Computed values

We ran an optimally tuned hybrid (PBE-based) on monoclinic Cs2TlSb3O6 (C2, #5) and found that its tuned fraction of short-range exact exchange is 21.4 % and its spatial spread of the Wannier orbital on which the hybrid functional is tuned is 1.66 Å². When rhombohedral Cs2TiGe3O9 (R32, #155) is calculated with an optimally tuned hybrid (PBE-based), the tuned fraction of short-range exact exchange is 26.5 % and the spatial spread of the Wannier orbital on which the hybrid functional is tuned is 1.00 Å². When BIBO (bismuth triborate) is calculated with an optimally tuned hybrid (PBE-based), the tuned fraction of short-range exact exchange is 36.8 % and the spatial spread of the Wannier orbital on which the hybrid functional is tuned is 0.85 Å². We ran an optimally tuned hybrid (PBE-based) on cubic zinc scandium sulfide (ZnSc2S4) (Fd-3m, #227) and found that its tuned fraction of short-range exact exchange is 30.7 % and its spatial spread of the Wannier orbital on which the hybrid functional is tuned is 2.19 Å².